Computed values

According to r2SCAN, Sr2SSe [P4/mmm] (under biaxial strain of -1.5% in the (110) plane) has an energy relative to the unstrained cell of 5.657 meV/atom and a mean in-plane stress, positive in tension of -2.041 GPa. According to PET-OMat-S+D3(BJ) (machine-learned potential), ZrS3 [P21/m] (under uniaxial strain of -2% in the [100] direction) has an energy relative to the unstrained cell of 2.978 meV/atom and a uniaxial stress, positive in tension of -2.434 GPa. According to r2SCAN+D3(BJ), 4H-ZnS [P63mc] (+6.75% shear strain between [1-100] and [11-20]) has an energy relative to the unstrained cell of 9.486 meV/atom and a shear stress of 2.335 GPa. According to r2SCAN, CsKRb2Li4Te4 [I4mm] (under biaxial strain of -1.5% in the (001) plane) has an energy relative to the unstrained cell of 1.599 meV/atom and a mean in-plane stress, positive in tension of -0.525 GPa. According to GFN1-xTB (tight binding), In5N4P [R3m] (uniaxial strain ∥ [0001]: -2.25%, transverse dimensions constant) has an energy relative to the unstrained cell of 3.510 meV/atom and a uniaxial stress, positive in tension of -2.750 GPa. At the PET-OMAD-S (machine-learned potential) level, Si3C2 [Cm] (under biaxial strain of -1.6% in the (001) plane) shows an energy relative to the unstrained cell of 4.415 meV/atom and a mean in-plane stress, positive in tension of -3.547 GPa. At the PET-OMat-S (machine-learned potential) level, tetragonal SiS2 (under uniaxial strain of +1% in the [100] direction) shows an energy relative to the unstrained cell of 0.215 meV/atom and a uniaxial stress, positive in tension of 0.300 GPa. According to SCAN, Y2ScInN4 [P4mm] (under biaxial strain of -1% in the (001) plane) has an energy relative to the unstrained cell of 2.895 meV/atom and a mean in-plane stress, positive in tension of -3.564 GPa. At the r2SCAN level, Ruddlesden-Popper Ba2SnO4 [I4/mmm] (-1% uniaxial strain along [110]) shows an energy relative to the unstrained cell of 0.848 meV/atom and a uniaxial stress, positive in tension of -1.669 GPa. According to PBEsol, SiC [I212121] (under biaxial strain of -0.5% in the (001) plane) has an energy relative to the unstrained cell of 0.524 meV/atom and a mean in-plane stress, positive in tension of -1.497 GPa. According to r2SCAN, Cd5HgSe4Te2 [P3m1] (under uniaxial strain of +3% in the [11-20] direction) has an energy relative to the unstrained cell of 3.254 meV/atom and a uniaxial stress, positive in tension of 1.106 GPa. At the PBEsol level, MgZn5Te6 [P3m1] (+1.6% biaxial strain in the (10-10) plane) shows an energy relative to the unstrained cell of 3.864 meV/atom and a mean in-plane stress, positive in tension of 1.327 GPa. According to r2SCAN, Ca5B3O9F [Cm] (uniaxial strain ∥ [010]: +1.5%, transverse dimensions constant) has an energy relative to the unstrained cell of 1.414 meV/atom and a uniaxial stress, positive in tension of 2.375 GPa. At the PBEsol level, alpha-cristobalite SiO2 [P41212] (+2% biaxial strain in the (110) plane) shows an energy relative to the unstrained cell of 1.486 meV/atom and a mean in-plane stress, positive in tension of 0.782 GPa. According to PET-OMAD-S (machine-learned potential), W8NbMo [P-1] (under biaxial strain of -3% in the (001) plane) has an energy relative to the unstrained cell of 40.68 meV/atom and a mean in-plane stress, positive in tension of -14.34 GPa. According to PET-MAD-S 1.6 (machine-learned potential), Zr3Ti6CN2 [C2/m] (+2.4% biaxial strain in the (001) plane, other dimensions held) has an energy relative to the unstrained cell of 16.60 meV/atom and a mean in-plane stress, positive in tension of 6.974 GPa.